CsSnIO<sub>6</sub> (space group P312)
functional: DFT-r2SCAN
average electron effective mass: 0.61 m0

RbMo(SO4)2 (space group P-3, #147)
functional: r2SCAN+U
average electron effective mass: 8.80 m0

C<sub>14</sub>H<sub>8</sub>O<sub>2</sub>N<sub>2</sub>Br<sub>2</sub> (space group P-1)
functional: r2SCAN+rVV10
average electron effective mass: 3.70 m0

Ba<sub>4</sub>In<sub>6</sub>O<sub>13</sub> (space group Iba2)
functional: DFT-r2SCAN
average electron effective mass: 0.29 m0